Simulation summary

Within PBEsol, BaSr2Sn3O9 (#123) (biaxially strained by +1.5% in the (001) plane) is found to have a unit cell dimension a of 4.146 Å, a unit-cell parameter c of 12.15 Å, a mass per unit volume of 6.461 g cm⁻³, a ⟨dNN⟩ of 2.215 Å, a shortest Sn–neighbor distance in the first coordination shell of 2.012 Å and a distance from Sn to its farthest first-shell neighbor of 2.073 Å.
Ba2Ca3Co9 (#160) was studied in PBE, where its unit cell dimension a equals 5.200 Å and its unit-cell parameter c equals 33.86 Å.